Zr3GeO [Cmcm], (100)-oriented surface, 3.5 Å film by EV93 => vacuum work function 2.95 eV
La2AgCu, thin (110)-oriented layer, about 8 Å thick, with Li for the outermost Ag by r²SCAN => vacuum work function 3.07 eV